[r2SCAN with spin–orbit coupling] KGeO(PO4) (Pna21): r2SCAN gap with the coupling = 4.42 eV
[r2SCAN] LaCrOS2 (Pnma): electrons per atom (filled shells, La 5d) = 1.3, band centre from the valence band top (filled shells, La 5d) = -3.55 eV, electrons per atom (filled shells, La 4f) = 0.2, band centre from the valence band top (filled shells, La 4f) = -2.66 eV, electrons per atom (filled shells, Cr 3d) = 4.4, band centre from the valence band top (filled shells, Cr 3d) = -2.10 eV
[r2SCAN] Ti3TaCo4 (R-3m): states at the Fermi level = 0.69 per eV per atom
[HSE06] Tl3Dy2AcTe6 (C2/m) (remark: 4f levels left out): calculated band gap = 1.20 eV
[r2SCAN+U] CsLiPuCl5 (C2/c): net moment = 0.62 μB per atom
[r2SCAN+rVV10] Hg3PaSe2Br6 (C2/m): net moment = 0.00 μB per atom
[r2SCAN] Hf3Ru2Au (P4/mmm) (remark: metallic, and in good metals electrons carry most of the heat): bulk over shear modulus = 2.46, longitudinal sound speed = 4.43 km/s, transverse sound speed = 2.28 km/s, mean sound speed = 2.55 km/s, Debye temperature = 291 K, minimum lattice thermal conductivity = 0.73 W/(m K)
[r2SCAN] PdGeSb (P21/c): quadrupole coupling size (Ge) = 58.3 MHz, highest NQR line (Ge) = 9.19 MHz, field gradient Vzz (Sb) = 7.61 ×10²¹ V/m², field gradient's asymmetry (Sb) = 0.13, quadrupole coupling size (Sb) = 99.9 MHz, highest NQR line (Sb) = 29.9 MHz